IrCaLiH6 (No. 216) by r2SCAN shifted to the HSE06 gap -> refractive index n (λ → ∞) 1.99, electronic dielectric constant 3.97, index of refraction n for 589 nm light 2.04, Abbe no. 33, photon energy at which the direct absorption coefficient reaches 1 μm⁻¹ 5.42 eV, calculated offset of the absorption onset above the band gap 0.65 eV